According to DFT (PBEsol), a (100)-oriented In$_5$As$_3$Sb$_2$ surface (I$\bar{4}$m2) (8.9 Å film) has an electron affinity (EA) of 4.02 eV.